formula, case, theory, remark, "E_sol, La from hexagonal La2O3 and HF, monoclinic HfO2 and H2O given off [eV per La]", change in E_vac(dopant side) − E_vac(far side) due to doping [eV]
vacuum-separated Hf0.5Zr0.5O2 (101) slab containing 6 cation planes and constructed from the tetragonal structure (space group P42/nmc), "indexed on a 3.6 × 3.6 × 5.2 Å cell, Hf and Zr in alternate planes, bare, doped with 1 La for Hf and 1 F for O per 45 Å² cell, dopants in the outermost cation layer", LDA on r2SCAN+rVV10 geometries, not checked against measurements; the doped film is only metastable, -3.102, -0.45